Simulation summary

| crystal | system | theory | remark | Al 2p3/2 CLS relative to the substrate component [eV] |
|---|---|---|---|---|
| bare AlN(101̄0) surface | surface Al atom (bonded to 3 N, and to Cl of the adsorbate; level with the adsorbate-free surface's top heavy atom) beside intact adsorbed SiHCl3, coverage 1.08 per nm² | PBEsol ΔSCF on r2SCAN+rVV10 geometries | its lab check passed, but had no case like this; partly dissociated, with a bond stretched by over 18%; at best metastable, as a reacted form is lower | 0.46 |